Simulation summary

With r2SCAN, we obtain for MnCoB₂ [Amm2] a mean atomic volume of 8.2 Å3/atom.
Calculations on TaRh₃Ge₃ [Cmcm] with r2SCAN yield a mean atomic volume of 15.0 Å3/atom.